First-principles data

gallium nitride (GaN), manganese-zinc pair (Mn_Ga–Zn_Ga), charge 0, spin 3/2, about Cs symmetry, nucleus: Ga with 4 N at 1.91 to 2.00 Å, 3.2 Å from the atom with the most spin, mean of 2 alike / r²SCAN on HSE06 geometries / ⁶⁹Ga nuclear quadrupole coupling eQV_zz/h 16.0 MHz / net spin within the atom's Voronoi cell 0.012 electrons
β-gallium oxide (C2/m), carbon-carbon pair (C_O–C_O), charge +1, spin 1/2, on the O site with 3 Ga at a mean 1.91 Å and the O site with 3 Ga at a mean 1.91 Å, about Ci symmetry, nucleus: Ga with 5 O at 1.94 to 2.11 Å and 1 C at 2.13 Å, 2.13 Å from the atom with the most spin, mean of 2 alike / r²SCAN on HSE06 geometries / ⁶⁹Ga nuclear quadrupole coupling eQV_zz/h -7.96 MHz / net spin within the atom's Voronoi cell 0.072 electrons